We ran DFT-r2SCAN on an ordered alloy formed by replacing 1 out of every 8 In atoms with Cd in indium(III) phosphide (InP) in F-43m (neutral In7CdP8 supercell, space group F-43m, uniaxial tension along [111], all other stress components relaxed) and found that its d_min(In–P) at peak stress (neighbor pairs of the unstrained lattice) is 2.57 Å, its longest In-P distance at maximum stress among pairs that are neighbours in the undeformed lattice is 3.00 Å, its d_min(Cd–P) at peak stress (neighbor pairs of the unstrained lattice) is 2.64 Å and its longest Cd-P distance at maximum stress among pairs that are neighbours in the undeformed lattice is 2.80 Å.